As measured, In0.5Al0.5N (alloy, wurtzite, P63mc) has an optical gap of 2.56 eV (film, sputtered on sapphire, degenerate n-type 10^20-10^21 cm-3, Burstein-Moss shifted). hexagonal ordered In0.5Al0.5N [P-6m2, hexagonal] was studied in HSE06@PBE, where its calculated smallest valence-to-conduction band gap at the same k-point equals 2.381 eV.